| formula | space group | theory | result |
|---|---|---|---|
| Y3Pt2Zn9 | Immm | DFT-r2SCAN | real permittivity ε′ at 633 nm -8.8; absorptive part ε_2 of the complex permittivity for 633 nm light 16 |
| C2H4N5NaO6 | C2/c | r²SCAN+rVV10 | mean Bader atomic volume of sodium 8.8 Å^3; mean Bader atomic volume of carbon 5.4 Å^3; mean Bader atomic volume of oxygen 18.0 Å^3; mean Bader atomic volume of nitrogen 10.6 Å^3; mean Bader atomic volume of hydrogen 2.1 Å^3 |
| Sr3In4Ge2 | C2/m | DFT-r2SCAN | B_0 40 GPa |
| BaIn2Se4 | Cccm | r²SCAN+rVV10 | mean Bader atomic volume of barium 27.7 Å^3; mean Bader atomic volume of indium 19.8 Å^3; mean Bader atomic volume of selenium 36.5 Å^3 |